Interstitial yttrium in diamond cubic silicon (M$_{tot}$ = 0 μ_B at q = +3, M$_{tot}$ = 1 μ_B at q = +2) was studied in HISS (remark: such values missed their lab check), where its photon energy of vertical emission on electron capture at charge +3, if radiative equals 0.89 eV, its vertical electron photoionization energy of the defect in charge state +2 equals 1.04 eV, its vertical photoluminescence energy for hole capture at charge +2 equals 0.38 eV and its vertical excitation energy from the VBM to the defect level, initial charge state +3 equals 0.53 eV.

A silicon self-interstitial in 4H-silicon carbide (overall spin moment 0 μB when the defect charge is +4, 1 μB when it is +3, metastable arrangement when it is +3) was studied in HISS (remark: one charge is never the lowest (negative U); an unsure charge correction; such values missed their lab check), where its photon energy of vertical emission on electron capture at charge +4, if radiative equals 1.17 eV, its vertical electron photoionization energy of the defect in charge state +3 equals 1.82 eV, its vertical photoluminescence energy for hole capture at charge +3 equals 1.86 eV and its vertical excitation energy from the VBM to the defect level, initial charge state +4 equals 2.51 eV.

Within HSE06, an oxygen self-interstitial in monoclinic hafnia (M$_{tot}$ = 1 μ_B at q = +1, M$_{tot}$ = 0 μ_B at q = 0) (remark: such energies were too low in their lab check) is found to have a photon energy of vertical emission on electron capture at charge +1, if radiative of 3.00 eV.

Within r²SCAN, tungsten incorporated on the gallium sublattice in β-gallium(III) oxide (Ga site with O coordination number 6 and average bond distance 2.00 Å, supercell moment 1 μB for charge +2, 2 μB for charge +1) (remark: the host also self-traps holes; such energies were too low in their lab check) is found to have a vertical photoluminescence energy for hole capture at charge +1 of 1.32 eV.

Within HISS, sulfur incorporated on the silicon sublattice in zinc-blende Si$_{0.5}$Ge$_{0.5}$ (atomically ordered alloy, net magnetization 1 μB/cell (q = +1), 0 μB/cell (q = 0)) (remark: such values missed their lab check) is found to have a photon energy of vertical emission on electron capture at charge +1, if radiative of 0.28 eV, a vertical electron photoionization energy of the defect in charge state 0 of 0.34 eV, a vertical photoluminescence energy for hole capture at charge 0 of 1.01 eV and a vertical excitation energy from the VBM to the defect level, initial charge state +1 of 1.07 eV.

Within DD-r2SCAN, a substitutional ruthenium impurity in cubic diamond (carbon) (M$_{tot}$ = 1 μ_B at q = +1, M$_{tot}$ = 0 μ_B at q = 0) (remark: such values missed their lab check) is found to have a photon energy of vertical emission on electron capture at charge +1, if radiative of 5.30 eV, a vertical electron photoionization energy of the defect in charge state 0 of 5.41 eV, a vertical photoluminescence energy for hole capture at charge 0 of 0.17 eV and a vertical excitation energy from the VBM to the defect level, initial charge state +1 of 0.29 eV.

Lithium incorporated on the zinc sublattice next to interstitial hydrogen in InGaZnO$_{4}$ (IGZO) in P2/m (ordered cation arrangement, net magnetization 1 μB (q = +1), 0 μB (q = 0)) was studied in DD-r2SCAN (remark: such values missed their lab check), where its photon energy of vertical emission on electron capture at charge +1, if radiative equals 1.97 eV and its vertical excitation energy from the VBM to the defect level, initial charge state +1 equals 2.11 eV.

Within r²SCAN, osmium incorporated on the silicon sublattice in beta-silicon nitride in P6$_{3}$/m (overall spin moment 1 μB when the defect charge is -1, 0 μB when it is -2, metastable arrangement when it is -1) (remark: one charge is never the lowest (negative U); the spin is unsure; such energies were too low in their lab check) is found to have a photon energy of vertical emission on electron capture at charge -1, if radiative of 2.69 eV, a vertical electron photoionization energy of the defect in charge state -2 of 4.14 eV, a vertical photoluminescence energy for hole capture at charge -2 of 0.85 eV and a vertical excitation energy from the VBM to the defect level, initial charge state -1 of 2.30 eV.

Molybdenum incorporated on the indium sublattice in cubic indium(III) oxide (In site with O coordination number 6 and average bond distance 2.19 Å, supercell moment 0 μB for charge +3, 1 μB for charge +2) was studied in r²SCAN (remark: the host also self-traps holes; such energies were too low in their lab check), where its vertical photoluminescence energy for hole capture at charge +2 equals 0.31 eV.

Within DD-r2SCAN, rhodium incorporated on the zirconium sublattice in monoclinic zirconium dioxide (overall spin moment 1 μB when the defect charge is -4, 0 μB when it is -5, metastable arrangement when it is -5) (remark: one charge is never the lowest (negative U); it has rearranged away from the named sites; a lower electronic state was found; the host also self-traps holes; such values missed their lab check) is found to have a vertical photoluminescence energy for hole capture at charge -5 of 4.16 eV.

Interstitial Zn in diamond-cubic Ge in Fd-3m (net spin 1 μB at charge +1 and 0 μB at charge 0) was studied in HISS (remark: such values missed their lab check), where its photon energy of vertical emission on electron capture at charge +1, if radiative equals 0.41 eV, its vertical electron photoionization energy of the defect in charge state 0 equals 0.43 eV, its vertical photoluminescence energy for hole capture at charge 0 equals 0.63 eV and its vertical excitation energy from the VBM to the defect level, initial charge state +1 equals 0.66 eV.

Interstitial nitrogen in alpha-quartz silica in P3$_{2}$21 (overall spin moment 1 μB when the defect charge is -2, 0 μB when it is -3, metastable arrangement when it is -2) was studied in HISS (remark: one charge is never the lowest (negative U); an unsure charge correction; such values missed their lab check), where its photon energy of vertical emission on electron capture at charge -2, if radiative equals 0.10 eV, its vertical electron photoionization energy of the defect in charge state -3 equals 4.72 eV, its vertical photoluminescence energy for hole capture at charge -3 equals 4.26 eV and its vertical excitation energy from the VBM to the defect level, initial charge state -2 equals 8.88 eV.